compound  system  theory  remark  d$_{min}$(Hf–O) [Å]  Hf-O bond length (max) [Å]  d$_{min}$(Hf–F) [Å]  Hf-F bond length (max) [Å]  Hf(surface)-O(adsorbate) bond distance [Å]
fluorinated monoclinic HfO2(001), with 7.6 bridging F per nm²  surface Hf atom (bonded to 4 O and 2 F, and to O of the adsorbate; 1.1 Å below the adsorbate-free surface's top heavy atom) beside intact adsorbed O3, coverage 0.95 per nm²  r2SCAN+rVV10  one of several forms of this termination; the surface is metastable, as it has a lower form  1.94  2.20  2.09  2.14  2.40